1. adsorbed CN on Si-terminated IrSi(011), with lattice axes ordered b < a < c, surface cell area 1.57 nm²: rev-vdW-DF2 (remark: not checked against measurements) mean formation energy per adsorbate (0.6 per nm², against CH4(g), NH3(g) and H2(g)) 2.37 eV, mean formation energy per adsorbate (2.5 per nm², against CH4(g), NH3(g) and H2(g)) 2.34 eV, mean formation energy per adsorbate (5.1 per nm², against CH4(g), NH3(g) and H2(g)) 2.41 eV, mean formation energy per adsorbate (10.2 per nm², against CH4(g), NH3(g) and H2(g)) 2.74 eV
2. OH on CoSi(100) with mixed Co/Si termination, surface cell area 1.17 nm²: r²SCAN+rVV10//rev-vdW-DF2 (remark: not checked against measurements; the surface itself rearranges; at best metastable in rev-vdW-DF2; lies above a mixture of thinner and denser layers in rev-vdW-DF2; the slab's lower magnetic state isn't used) mean formation energy per adsorbate (10.2 per nm², against H2O(g) and H2(g)) -0.68 eV
3. CH3C adlayer on the Si-terminated WSi2(112) surface (tetragonal phase), surface cell area 1.24 nm²: r²SCAN+rVV10//rev-vdW-DF2 (remark: not checked against measurements; the surface itself rearranges; a forced packing, past saturation) mean formation energy per adsorbate (9.6 per nm², against CH4(g) and H2(g)) 2.47 eV
4. CN* on Ru/Si-terminated RuSi(110) (CsCl-type), surface cell area 0.97 nm²: rev-vdW-DF2 (remark: not checked against measurements; the surface itself rearranges; lies above a mixture of thinner and denser layers in rev-vdW-DF2) mean formation energy per adsorbate (7.2 per nm², against CH4(g), NH3(g) and H2(g)) 2.86 eV, mean formation energy per adsorbate (9.3 per nm², against CH4(g), NH3(g) and H2(g)) 3.06 eV, mean formation energy per adsorbate (10.3 per nm², against CH4(g), NH3(g) and H2(g)) 3.18 eV
5. CH3O/TaSi2(10-12) adlayer system with Si termination, surface cell area 1.53 nm²: optB88-vdW//rev-vdW-DF2 (remark: not checked against measurements; the surface itself rearranges; may be far too high, as forms that rebuild the surface were set aside) mean formation energy per adsorbate (11.8 per nm², against CH4(g), H2O(g) and H2(g)) 0.34 eV, mean formation energy per adsorbate (13.1 per nm², against CH4(g), H2O(g) and H2(g)) 0.57 eV, mean formation energy per adsorbate (13.8 per nm², against CH4(g), H2O(g) and H2(g)) 0.85 eV
6. adlayer of dmap on Cu(111), 1.41 nm² cell, dmap: 1-dimethylamino-2-propoxide: optB88-vdW//rev-vdW-DF2 (remark: not checked against measurements) mean formation energy per adsorbate (0.7 per nm², against CH4(g), H2O(g), NH3(g) and H2(g)) 3.39 eV, mean formation energy per adsorbate (1.4 per nm², against CH4(g), H2O(g), NH3(g) and H2(g)) 3.45 eV, mean formation energy per adsorbate (2.1 per nm², against CH4(g), H2O(g), NH3(g) and H2(g)) 3.55 eV, mean formation energy per adsorbate (2.8 per nm², against CH4(g), H2O(g), NH3(g) and H2(g)) 3.75 eV, mean formation energy per adsorbate (4.3 per nm², against CH4(g), H2O(g), NH3(g) and H2(g)) 4.10 eV, mean formation energy per adsorbate (5.0 per nm², against CH4(g), H2O(g), NH3(g) and H2(g)) 4.38 eV
7. SiCl on NiSi(111) with mixed Ni/Si termination, surface cell area 1.16 nm²: RPBE//rev-vdW-DF2 (remark: not checked against measurements) mean formation energy per adsorbate (0.9 per nm², against SiH4(g), HCl(g) and H2(g)) -1.41 eV, mean formation energy per adsorbate (3.5 per nm², against SiH4(g), HCl(g) and H2(g)) -1.14 eV, mean formation energy per adsorbate (6.9 per nm², against SiH4(g), HCl(g) and H2(g)) -0.77 eV, mean formation energy per adsorbate (8.6 per nm², against SiH4(g), HCl(g) and H2(g)) -0.60 eV, mean formation energy per adsorbate (9.5 per nm², against SiH4(g), HCl(g) and H2(g)) -0.42 eV
8. MeCp adlayer on the Ru(0001) surface, surface cell area 1.02 nm²: optB88-vdW//rev-vdW-DF2 (remark: not checked against measurements) mean formation energy per adsorbate (1.0 per nm², against CH4(g) and H2(g)) 4.13 eV, mean formation energy per adsorbate (2.0 per nm², against CH4(g) and H2(g)) 4.24 eV, mean formation energy per adsorbate (2.9 per nm², against CH4(g) and H2(g)) 4.51 eV, mean formation energy per adsorbate (3.9 per nm², against CH4(g) and H2(g)) 5.17 eV